Calculated properties

Compound & Symmetry & Method & Result \\
\hline
CsZnAlAs2 & Cmme & r2SCAN+rVV10 & energy of formation -0.58 eV per atom \\
LiTlNpCl5 & C2/c & r2SCAN+rVV10 shifted to the HSE06 gap & onset of direct absorption at 1 per μm 4.57 eV; calculated onset above band gap 0.78 eV; onset of direct absorption at 10 per μm 5.21 eV; direct absorption at 589 nm 0.00 per μm; efficiency of an ideal solar cell 0.5 μm thick by direct absorption 0.0 % \\
tetragonal Mg2 Sb1 & #139 & r²SCAN & unscreened plasma energy of free electrons 3.14 eV; least unscreened plasma energy over polarisations 2.53 eV; lowest plasmon 0.71 eV; interband onset 1.00 eV; width of clear window above plasmon 0.29 eV; sunlight absorbed by an opaque piece 52 % \\
Sr4HfZr3O12 & P-1 & r²SCAN & volume 13.8 Å³ per atom \\